Calculated properties

Calculations on Ba2Ag [I4/mmm] with PBEsol (remark: without LO-TO splitting) yield a highest-frequency Γ mode without LO–TO splitting of 93 cm⁻¹.